With HSE06 hybrid DFT, we obtain for an O vacancy near the SiO$_{2}$ interface on the polar faces of 4H-SiC (model 3) (depth 2.3 Å in a-SiO$_{2}$ from interface 2 with the C face (000$\bar{1}$) of 4H-SiC, site with 2 Si neighbours) (remark: one site in one model; this method missed its lab check) an isotropic Si-29 hyperfine coupling of the atom with the most spin (charge state +1) of -892.6 MHz.